Calculated properties

Formula; Space group; Theory; Density of states within about 0.4 eV of the Fermi level [states/eV per atom]
Ti2GaGe; P63/mmc; PBEsol; 0.682